Simulation summary

Q: What does PET-OMat-S (machine-learned potential) give for MoPAs (space group C2/m, #12)?
A: The bulk modulus is 147 GPa.